Simulation summary

We ran r2SCAN+U on the chromium tin fluoride CrSn2F11 (space group Iba2) and found that its mean Bader charge on chromium atoms is 2.13 e, its mean Bader charge on tin atoms is 2.89 e and its mean Bader charge on fluorine atoms is -0.72 e. We ran r2SCAN meta-GGA on Ca2ScTaN4 (space group P2/m) and found that its mean Bader charge on calcium atoms is 1.42 e, its mean Bader charge on scandium atoms is 1.90 e, its mean Bader charge on tantalum atoms is 2.56 e and its mean Bader charge on nitrogen atoms is -1.82 e.